DFT results

With PBEsol, we obtain for an Y-on-La substitution in LaTiGe3 (#194) (site fraction 1/6) a density of states within about 0.4 eV of the Fermi level of 0.317 states/eV per atom. Calculations on a Ti-on-Zr substitution in Sc3ZrSn2N2 (#156) (site fraction 1/4) with r2SCAN yield a density of states within about 0.4 eV of the Fermi level of 0.389 states/eV per atom. With r2SCAN, we obtain for Sr2Mn4SiGe3 (#38) a net magnetic moment of 1.58 μB/atom. Calculations on a (100) film of HgTlCl (about 9 Å thick (on the ordered crystal's own axes), with Br for the outermost Cl) with HISS yield a calculated smallest direct gap of 2.105 eV.